DFT results

At the r2SCAN+rVV10 level, Ni4AuIn (F-43m, no. 216) (remark: not the ground state; doubtful) shows a density of states within about 0.4 eV of the Fermi energy of 0.980 states/eV per atom.
According to WC, germanium at the indium position in Ca2Au3InAl4 (P-4m2, no. 115) (1 in 4) has a density of states within about 0.4 eV of the Fermi energy of 0.397 states/eV per atom.
According to PBEsol, PuCu2Si2 (I4/mmm, no. 139) (remark: not the ground state) has a density of states within about 0.4 eV of the Fermi energy of 1.391 states/eV per atom, a spin polarisation in the vicinity of the Fermi level of 80.39 % and a highest spin moment of any atom of 4.750 Bohr magnetons.
At the LDA level, Zr5TaAsN5 (P1, no. 1) (middle pair) shows a density of states within about 0.4 eV of the Fermi energy of 0.341 states/eV per atom.
At the r2SCAN+SOC level, a neutral germanium vacancy defect (3-fold site) in Ge2SbS3 (P-1, no. 2) (36-atom cell) shows a density of states within about 0.4 eV of the Fermi energy of 0.206 states/eV per atom.
At the HSEsol level, hafnium at the vanadium position (site 1 of 2) in VTaNbC3 (P3m1, no. 156) (16.7% Hf) shows a density of states within about 0.4 eV of the Fermi energy of 0.310 states/eV per atom.
According to AM05+U, UB2 (P6/mmm, no. 191) has a density of states within about 0.4 eV of the Fermi energy of 0.780 states/eV per atom.
At the TM level, palladium at the rhodium position (site 1 of 3) in Zr3MoRh2 (P-3m1, no. 164) (1 in 12) shows a density of states within about 0.4 eV of the Fermi energy of 0.599 states/eV per atom.
At the HSE06 level, Y substituting for Zr in Ba3Zr2TaO9 (P-3m1) (1 in 4) shows a density of states within about 0.4 eV of the Fermi energy of 0.132 states/eV per atom.
According to r2SCAN, a neutral magnesium vacancy defect in MgCu4Sn-type MgYNi4 (24-atom cell) has a density of states within about 0.4 eV of the Fermi energy of 0.835 states/eV per atom.
According to rVV10, Hf substituting for Y in Mg4LaY (F-43m) (1 in 8) has a density of states within about 0.4 eV of the Fermi energy of 1.073 states/eV per atom.
At the r2SCAN level, L12 NbIr3 shows a density of states within about 0.4 eV of the Fermi energy of 0.385 states/eV per atom.
At the r2SCAN+D3(BJ) level, arsenic at the sulfur position (site 2 of 5) in NbW2S5Te (Cm, no. 8) (20% As) shows a density of states within about 0.4 eV of the Fermi energy of 0.483 states/eV per atom.
At the PBEsol level, aluminum at the silicon position (4-fold site) in Ca2Ir4ZnSi3 (P-4m2, no. 115) (1 in 9) shows a density of states within about 0.4 eV of the Fermi energy of 0.331 states/eV per atom.
At the r2SCAN level, TiRu2NiAl2 (P4mm, no. 99) shows a density of states within about 0.4 eV of the Fermi energy of 0.386 states/eV per atom.
According to optB88-vdW, a neutral Ir vacancy in IrIn3 (Cmcm) (24-atom cell) has a density of states within about 0.4 eV of the Fermi energy of 0.380 states/eV per atom.